Simulation summary

* amorphous InGaZnO4 quenched at 270 K/ps, O atom (bonded to 1 In and 2 Ga at 1.87 to 2.13 Å), non-defective cell, melt-quench realization 3: r²SCAN with semicore states (remark: such values missed their lab check; a learned potential made the glass) C_Q(¹⁷O) 3.86 MHz
* the reaction Mo((CH3)3CN)2(N(CH3)2)2(g) → Mo(s) + 2 CH3C(CH2)CH3(g) + 4 HCN(g) + 5 H2(g): rev-vdW-DF2 (remark: this method missed its lab check, putting depositions too far uphill) ZPE-uncorrected reaction energy (electronic energies only) 8.91 eV, ΔG at 200 °C with each gas at 1 bar 0.59 eV, ΔG at 300 °C with each gas at 1 bar -0.84 eV, ΔG at 400 °C with each gas at 1 bar -2.28 eV
* bare C54-TiSi2(001), 3-hexyne adsorbed, 1.57 nm² cell: transition-state theory on optB88-vdW//r²SCAN+rVV10 (remark: not checked against measurements; the adsorbed molecule has a nearly broken bond; the slab has a lower form) Arrhenius E_des for intact molecular desorption at 250 °C 2.71 eV, log10[k_des,mol (s⁻¹)] at 150 °C -12.3, log10[k_des,mol (s⁻¹)] at 250 °C -6.1, log10[k_des,mol (s⁻¹)] at 350 °C -2.0, log10[k_des,mol (s⁻¹)] at 450 °C 1.0
* Li adatom on a free-standing 1T-SnS2 monolayer with a nearest-neighbour S divacancy across the layer, one vacancy in the top and one in the bottom face, as adsorbed, periodic sheet model with 46 atoms: r²SCAN+rVV10 E_HOMO vs. vacuum level on the side with the atom -5.03 eV, lowest unoccupied level relative to vacuum on the atom side -4.69 eV
* loss of one H atom from adsorbed CH3C(O)CHCHCHCH to the Rh(211) surface, leaving CH3C(O)CHCHCHC* and H*: RPBE//rev-vdW-DF2 energy barrier for the surface reaction from the adsorbed initial state 0.56 eV
* gas-phase dissociative electron attachment e⁻ + ZnMeBr → ZnBr⁻ + CH3: B2GP-PLYP-D3(BJ)//ωB97X-D3(BJ) (remark: not checked against measurements) thermochemical threshold at 0 K 0.88 eV
* the 180° domain wall on (31-40) in wurtzite InN, an IDB* with a kink every 3½ cells, whose step moves those kinks, at -4% biaxial strain across the polar axis: r²SCAN+rVV10 (remark: this method missed its lab check; one structure has almost no gap) interfacial expansion normal to the DW 7 pm
* solid Zn(C8H14NO2)2 (C8H14NO2 has SMILES CCCN=C(C)C=C([O-])OC), molecular crystal, SG P-1, 2 f.u./primitive cell: r²SCAN-D4//rev-vdW-DF2 (remark: the same calculation in rev-vdW-DF2 missed its lab check on differences between like compounds) sublimation energy at 0 K without ZPE 134.9 kJ/mol, subl. enthalpy (298 K) 131.2 kJ/mol, D4 dispersion contribution to the static sublimation energy 85.4 kJ/mol
* wz-ZnO with a cation-site Be concentration of 25%, (0001) film, +1% biaxial strain, one Zn36Be12O48 SQS, single-domain: PBEsol (remark: not checked against measurements) C11 227 GPa, C12 118 GPa, C13 106 GPa, C33 229 GPa, C44 51 GPa
* non-crystalline In–Ga–Zn oxide with [In]:[Ga]:[Zn] = 1:1:2, O atom (neighbours Ga at 1.88 Å (which has 4 O), In at 2.09 Å (6 O), In at 2.16 Å (5 O); 2.43 Å from the defect) at interstitial H (charge -1; as H on metal; nearest metals Ga at 1.6 Å, Ga at 2.4 Å, In at 2.4 Å, Zn at 2.5 Å and Zn at 3.2 Å): HSE06 ΔSCF on r²SCAN geometries (remark: not checked against measurements; a learned potential made the glass; usually not the lowest form at this charge; without the cell's charged background, about 0.2 eV higher per unit of positive charge) XPS chemical shift ΔEb of the O 1s level relative to its mean in the defect-free film -0.63 eV
* InGaZnO4 (R3m) with Be on 6.25% of the Zn sites (7.7×10²⁰ cm⁻³), crystal with Ga and Zn in separate layers, periodic array of neutral dopants, at the undoped r2SCAN lattice, no spin-orbit coupling: LAK on r²SCAN geometries (remark: the same calculation in HSE06 missed its lab check) computed Eg(doped) − Eg(undoped), taken between host-like band edges 0.038 eV
* amorphous SiO2 with 4.1 OH groups per square nanometer, reaction O-H* + SiMe3Cl → O-SiMe3* + HCl (first ligand exchange), 1.45 nm² simulation cell: transition-state theory on r²SCAN+rVV10 (remark: this method missed its lab check on barriers; one patch of a glass that a learned potential made; the reference surface relaxed to a lower form) log₁₀ of the rate of crossing the barrier from the gas, per free site, in s⁻¹, at p = 1 Torr and T = 100 °C -6.9, log₁₀ of the rate of crossing the barrier from the gas, per free site, in s⁻¹, at p = 1 Torr and T = 200 °C -5.4, log₁₀ of the rate of crossing the barrier from the gas, per free site, in s⁻¹, at p = 1 Torr and T = 300 °C -4.4, log₁₀ of the rate of crossing the barrier from the gas, per free site, in s⁻¹, at p = 1 Torr and T = 400 °C -3.7, log k (base 10, s⁻¹) referenced to the adsorbed state, T = 100 °C -5.6, log k (base 10, s⁻¹) referenced to the adsorbed state, T = 200 °C -2.0